Calculated properties

When ZnMg6O7 (space group R-3m) ((11-20) biaxial strain, ε∥ = +1%, ε⊥ = 0) is calculated with DFT-PBE, the electron effective mass is 0.41 m_0. We ran optB88-vdW on InScO3 (space group R3c) and found that its electron effective mass is 0.41 m_0. We ran DFT-PBE on Ga5AlAs6 (space group Cm) (-1% biaxial strain in the (001) plane) and found that its electron effective mass is 0.03 m_0. We ran DFT-PBEsol on Mg2CdZn5O8 (space group R3m) (remark: doubtful: the gap is so narrow that the bands may be inverted) and found that its electron effective mass is 0.16 m_0. When PbCdSe2 (space group Pmn21) is calculated with GLLB-SC, the electron effective mass is 0.45 m_0. We ran PBE+D3(BJ) on Ge2SiN4 (space group Pm) ((001) biaxial strain, ε∥ = +3%, ε⊥ = 0) and found that its electron effective mass is 0.31 m_0. We ran vdW-DF-cx on Li2SnWO6 (space group R3) and found that its electron effective mass is 0.73 m_0. We ran DFT-PBEsol on PbHfSr2O6 (space group P4/mmm) and found that its electron effective mass is 0.22 m_0. We ran DFT-r2SCAN on Mg2SSe (space group P4/mmm) (+0.75% uniaxial strain along [110]) and found that its electron effective mass is 0.32 m_0. We ran GFN1-xTB (tight binding) on GeSi2N4 (space group Pm) (under biaxial strain of +1.2% in the (100) plane) and found that its electron effective mass is 0.89 m_0. We ran DFT (LDA) on TiAl2SrO6 (space group P4/mmm) (at the lattice parameters of SrAl2HfO6) and found that its electron effective mass is 0.84 m_0. We ran DFT-PBE on InNa2AgO2 (space group I4mm) (remark: doubtful: the gap is so narrow that the bands may be inverted) and found that its electron effective mass is 0.76 m_0.